* HfSnS2SeTe [#1]: r2SCAN+D3(BJ) energy of formation -0.94 eV per atom
* CoSn2 [#140], Zn replacing Co (ZnCo), 1 in 8: hybrid DFT (HSE06) density of states within about 0.4 eV of the Fermi level 0.353 states/eV per atom
* BaAu2In [#166], La replacing Ba (LaBa), 1 in 8: DFT (r2SCAN) lattice constant a 4.777 Å, lattice constant c 16.59 Å, mean distance from the doped site to its 14 nearest neighbours 3.581 Å, change in volume per atom -1.901 %
* Ni2Se3 [#167], (0001) surface plane, 5.2 Å film: DFT (LDA) net moment 0.20 μB per atom